First-principles data

[r2SCAN] K4Au7Ge2 (space group R-3m), (10-17) surface: surface formation energy = 0.5 J/m²
[r²SCAN+rVV10] AgCd8Sb15(1 2 0) surface (space group C2, monoclinic): surface formation energy = 0.5 J/m²
[r²SCAN+rVV10] Nb3S4(21-30) surface (space group P6_3/m, hexagonal): surface formation energy = 1.1 J/m²
[r2SCAN] Ti2Ta3Mo4(1 0 5) surface (space group I4/mmm, tetragonal): surface formation energy = 2.6 J/m²